First-principles data

| Formula | Space group | System | Functional | Formation energy ΔEf with the Fermi level at the center of the bandgap [eV] |
|---|---|---|---|---|
| orthorhombic ZnInGaO4 (indium gallium zinc oxide) | Cmcm, No. 63 | indium on the gallium site (In_Ga), under the most favorable growth conditions for the defect | r2SCAN with HSE06 band edges | 0.65 |
| PtTeSe4 | C2/m | Pm on Pt's site, in the growth that favours it most | r2SCAN+rVV10 with HSE06 band edges | 0.63 |